Calculated properties

Crystal; Space group; Case; Theory; Remark; Result
gas-phase conversion of MoOCl4 to MoO(NH2NH)Cl3 via protonolysis by N2H4 with release of HCl; -; -; transition-state theory with Eckart tunneling on PBE0-D3(BJ)//ωB97X-D3(BJ); "the same calculation in ωB97M-V missed its lab check on rates; overstated, as the saddle lies below the reactants"; "log10 of the rate constant in cm³ molecule⁻¹ s⁻¹ (100 °C, high-pressure limit) -10.5; log10 of the rate constant in cm³ molecule⁻¹ s⁻¹ (200 °C, high-pressure limit) -11.4; log10 of the rate constant in cm³ molecule⁻¹ s⁻¹ (300 °C, high-pressure limit) -11.9; log10 of the rate constant in cm³ molecule⁻¹ s⁻¹ (400 °C, high-pressure limit) -12.3"
gold adatom on aluminum (111); -; -; transition-state theory on r²SCAN+rVV10; this method missed its lab check on barriers; "rate per path of hopping in the easiest direction (25 °C) 7.7e+09 s⁻¹; rate per path of hopping in the easiest direction (100 °C) 2.2e+10 s⁻¹"
2H-WSe2; -; K_{W}; G0W0 from r²SCAN + r²SCAN+rVV10 relaxation energies; "not converged with the cell's size; a doubtful quasiparticle; not checked against measurements"; transition level above valence band (0/-1) 0.53 eV
clean Ru(0001); -; "reaction [CHO2]* + Ru(tmm)(CO)3 → [CHO2]Ru(tmm)(CO)2* + CO (Ru(tmm)(CO)3 = tricarbonyl(trimethylenemethane)ruthenium) at a full inhibitor layer of HCOOH (bound by HCOOH → CHO2* + ½ H2; 7.6 per nm²), in-plane cell area 1.57 nm²"; optB88-vdW//r²SCAN+rVV10; not checked against measurements; "reaction energy (from the separated reactants to the adsorbed products) 0.84 eV; reaction energy (from the separated reactants to the separated products) 1.10 eV"
amorphous HfO2 surface bearing 6.7 OH groups per nm²; -; inhibitor layer of butylphosphonic acid (bound by BuPO3H2 + OH* → PC4H10O3* + H2O), surface cell area 1.19 nm², 0.8 molecules nm⁻²; r²SCAN+rVV10; "one patch of a glass that a learned potential made; sensitive to the site; some protons have moved"; "fraction of the surface covered by the molecules' van der Waals spheres 0.34; diameter of the widest opening 7.4 Å; mean height of the molecules' top atoms above the surface 3.1 Å"
the reaction NbI5(g) + 2 SiCl4(g) + 13/2 H2(g) → NbSi2(s) + 8 HCl(g) + 5 HI(g); -; -; r²SCAN+rVV10//rev-vdW-DF2; this method missed its lab check, putting depositions too far uphill; "electronic reaction energy 8.13 eV; reaction free energy with each gas at 1 bar (200 °C) 5.30 eV; reaction free energy with each gas at 1 bar (300 °C) 4.74 eV; reaction free energy with each gas at 1 bar (400 °C) 4.18 eV"
aqueous-phase conversion of [Bi(H2O)8]³⁺ to [Bi(C2O4)(H2O)6]⁺ by uptake of C2O4²⁻ and loss of 2 H2O; -; ligand, in any protonation state: oxalate; ωB97M-V/SMD//B3LYP-D4 with no outer waters; "this method missed its lab check; the method's mean absolute error on like measurements is 8.1 log units"; "log10 of the binding constant at 25 °C 20.1; standard Gibbs energy of reaction at 25 °C -114.7 kJ/mol"
amorphous InGaZnO_x (In/Ga/Zn molar ratio 1/1/2); -; "O atom (bonded to 1 In and 3 Zn; 3.44 Å from the defect) at an O vacancy (charge +2; the missing O was bonded to 1 In, 1 Ga and 2 Zn; nearest metals Zn at 2.4 Å, Zn at 2.4 Å, Ga at 2.6 Å, Zn at 3.3 Å and Ga at 3.4 Å)"; LAK on r²SCAN geometries; "such values missed their lab check; a learned potential made the glass; includes a lasting rearrangement of the glass"; quadrupole coupling C_Q of ¹⁷O -2.70 MHz
Ge-substituted ZrO2 (monoclinic, P21/c) with a Ge cation fraction of 3.12%; -; 0 GPa, Zr31GeO64 quasirandom supercell, single configuration; LDA; not checked against measurements; mean optical permittivity 5.28
the gas-phase dissociative ionization e⁻ + CFI3 → CI3⁺ + F + 2 e⁻; -; -; CCSD(T)//ωB97X-D3(BJ); -; thermochemical threshold energy at 0 K 11.62 eV
Cu; Fm-3m; free-standing 1.86 nm thick (111) film, 9 atomic layers; PBEsol on rescaled r²SCAN geometries; not checked against measurements; "excess energy over the bulk crystal (0 K) 0.123 eV/atom; excess energy per nominal surface area (0 K) 1.61 J/m²"
rock salt AlN with Yb on 4.17% of the cation sites; -; stress-free, one quasi-random Al46Yb2N48 cell; r²SCAN+rVV10; this method missed its lab check; energy relative to the wurtzite phase 317.1 meV per formula unit
amorphous InGaZnO4; -; "In atom (neighbours O at 2.06, 2.07, 2.17 and 2.21 Å; nearest metal In at 2.93 Å; 1.86 Å from the defect) with the most spin in its sphere at an O vacancy (charge +1; the missing O was bonded to 2 In and 1 Zn; nearest metals In at 1.9 Å, In at 1.9 Å, Zn at 2.9 Å, Zn at 3.4 Å and Ga at 3.6 Å)"; HSE06 on r²SCAN geometries; "a learned potential made the glass; this form is never the stable one in HSE06"; "net s spin on the atom (in its PAW sphere) 0.087 electrons; net p spin on the atom (in its PAW sphere) 0.080 electrons; net d spin on the atom (in its PAW sphere) 0.016 electrons"
gaseous WF5(NEtMe); -; name: (ethylmethylamido)pentafluorotungsten; r²SCAN-D4//ωB97X-D3(BJ); "not checked against measurements; the ion is at best metastable"; adiabatic ionization energy 8.83 eV
Pd2Tl; Pnma; r2SCAN structure, axes b < a < c; r2SCAN; -; ballistic conductance per area (across the (111) plane) 0.527 ×10¹⁵ S/m²
amorphous In_5Ga_1Zn_3O_x; -; -; DD-RSH-CAM (Thomas-Fermi range); "a learned potential made the glass; this method's gaps are too wide, to judge by measurements; larger cells give narrower gaps"; theoretical gap with tail states 3.64 eV
amorphous AlN; -; reaction Al-N + HBr → Al-Br + H-N of one molecule with one Al-N bond, at one 1.87 Å bond picked as typical, with the attacked Al bonded to 4 N, and the leaving N to 3 Al at angles of 110° and 114° to the bond; r²SCAN+rVV10; "this method missed its lab check on reaction energies; a learned potential made the glass; other bonds change too; the search is unsure in glasses with a metal; the molecule falls apart with no barrier; the attacked bond doesn't fully break"; "free energy of reaction (each gas at 1 bar, 25 °C) 4.06 eV; free energy of reaction (each gas at 1 bar, 400 °C) 4.71 eV; free energy of reaction (each gas at 1 bar, 900 °C) 5.56 eV"
dissociation of adsorbed CoH(PF3)4 into Co(PF3)4* and H* on Si-terminated CoSi2(111); -; -; optB88-vdW//rev-vdW-DF2; "this method puts whole depositions too far uphill; the surface itself rearranges"; reaction energy (each species adsorbed separately) 0.21 eV
the reaction cyclo[CCCH2CHCHCCH2CH]* + O* → cyclo[CCCH2CHCHCCHCH]* + OH* on Rh(111); -; -; harmonic transition-state theory on r²SCAN+rVV10//rev-vdW-DF2; "the same calculation in rev-vdW-DF2 missed its lab check on barriers; the slab's lower magnetic state isn't used"; "log10 of the forward rate constant in s⁻¹ (200 °C, per site at unit coverages) 1.6; log10 of the forward rate constant in s⁻¹ (300 °C, per site at unit coverages) 3.7; log10 of the forward rate constant in s⁻¹ (400 °C, per site at unit coverages) 5.2; log10 of the backward rate constant in s⁻¹ (300 °C, per site at unit coverages) 2.0"
Mo substituting for Sc at the Σ5 (210)[001] symmetric tilt grain boundary in L12 Al3Sc; -; one solute atom per 1.12 nm²; RPBE; not checked against measurements; segregation energy from a substitutional site in bulk Al3Sc (negative if bound) (most stable site) -0.39 eV
rhombohedral Au2Sr3; R-3; after r2SCAN structural relaxation; PBEsol + Boltzmann transport with a constant mean free path; "the same calculation in r2SCAN missed its lab check; the mean Hall coefficient's sign depends on the scattering that is assumed"; "apparent carrier density from the size of the mean Hall coefficient at 295 K 1.33 ×10²² cm⁻³; Hall mobility at 295 K per nm of mean free path 1.35 cm²/(V s)"
cubic Laves phase Be2Cu; -; -; r²SCAN + Boltzmann transport; this method missed its lab check; "phonon-limited resistivity at 295 K 4.70 μΩ cm; phonon-limited resistivity at 373 K 6.62 μΩ cm; phonon-limited resistivity at 673 K 13.7 μΩ cm"
amorphous SiOₓ with x = 1.5 (modelled as Si44O66); -; reaction Si-O + H2O → Si-OH + H-O of one molecule with one Si-O bond, lowest found in a search over such bonds; rev-vdW-DF2 on r²SCAN+rVV10 geometries; "barely checked against measurements; the glass is a bond-switching model; probably about 0.2 eV too low, to judge by coupled cluster on molecules"; transition-state energy (relative to the free gas and the empty glass) 0.39 eV
hydroxyl-covered (0001) face of alpha-Al2O3 bearing 15.3 bridged OH groups per square nanometre; -; "F atom (bonded to Mo; accepting an H bond from O; one of 5 alike) of intact adsorbed MoF6, θ = 0.73 nm⁻²"; PBEsol ΔSCF on r²SCAN+rVV10 geometries; "its lab check passed, but had no case like this; a bond of the surface opens; less sure, as electrons probably drifted into a level that the hole pulls down"; core-level F 1s binding energy (from the vacuum level of the adsorbate-free surface, calibrated to one measured line) 688.79 eV
gaseous ZrCl; -; -; r²SCAN-D4//PBE0-D3(BJ); "spin-orbit coupling is treated only roughly; a ground state's spin is unsure"; energy of the broken-symmetry doublet relative to the quartet 21.0 kJ/mol
gaseous Ge(SH)⁻; -; triplet, anion of: (sulfanyl)germanium; r²SCAN-D4//ωB97X-D3(BJ); the singlet is spin-contaminated, so the true gap is probably about twice this; electronic energy of the singlet relative to the triplet 0.17 eV
gas-phase bond cleavage in RuOBr4⁻ yielding RuOBr3 + Br⁻; -; -; ωB97M-V//ωB97X-D3(BJ); not checked against measurements; dissociation energy at 0 K 2.22 eV
the aqueous equilibrium [Pt(H2O)4]²⁺ + C2H3O2⁻ ⇌ [Pt(C2H3O2)(H2O)3]⁺ + H2O; -; ligand, in any protonation state: acetate; PBE0-D3(BJ)/SMD//B3LYP-D4 with no outer waters; "the same calculation in ωB97M-V/SMD missed its lab check; the method's mean absolute error on like measurements is 8.8 log units"; log10 of the binding constant at 25 °C 16.8
self-trapped holes (a peroxide at charge +2) in amorphous In-Zn oxide (In:Zn = 2:1); -; on atoms within a few Å of an O site at the top of the valence band, originally bonded to Zn at 1.90 Å, Zn at 2.06 Å, In at 2.19 Å, In at 2.34 Å, Fermi level at the conduction band minimum, against the perfect film; HISS; "a learned potential made the glass; not checked against measurements, and a related check on crystals missed; one site in one model"; formation energy (charge +2) 2.94 eV
amorphous InGaZnO_x (In/Ga/Zn molar ratio 1/2/1); -; "In atom (neighbours O at 2.12, 2.18, 2.20, 2.20, 2.21 and 2.30 Å; nearest metal Zn at 3.11 Å; 6.17 Å from the defect) at an O vacancy holding one H (charge 0; as H on metal; the missing O was bonded to 1 In and 2 Ga; nearest metals Ga at 1.9 Å, In at 2.1 Å, Ga at 2.6 Å, Zn at 2.7 Å and In at 3.3 Å)"; r2SCAN; "a learned potential made the glass; this form is never the stable one in HSE06"; "net s spin on the atom (in its PAW sphere) 0.002 electrons; net p spin on the atom (in its PAW sphere) 0.001 electrons; net d spin on the atom (in its PAW sphere) 0.001 electrons"
bare, unpassivated (110) RuAl; -; "surface Ru atom (bonded to 6 Al and 4 Ru, and to Hf and I of the adsorbate; 0.1 Å above the adsorbate-free surface's top heavy atom; one of 2 alike) beside intact adsorbed HfI4, θ = 1.00 nm⁻²"; r²SCAN ΔSCF on r²SCAN+rVV10 geometries; "its lab check passed, but had no case like this; partly dissociated, with a bond stretched by over 18%"; "core-level Ru 3d5/2 binding-energy shift (relative to the substrate's own line) 0.36 eV; initial-state part of the Ru 3d5/2 shift (relative to the substrate's own line) 0.29 eV; final-state (screening) part of the Ru 3d5/2 shift (relative to the substrate's own line) 0.07 eV"
α-Si3N4; -; As_{Si}, Wyckoff position 6c, coordinated by 4 N at an average distance of 1.74 Å; G0W0 from r²SCAN + r²SCAN relaxation energies; "an unsure finite-size correction; the host's gap may be too narrow; not converged with the cell's size; not checked against measurements"; transition level above valence band (-1/-3) 5.58 eV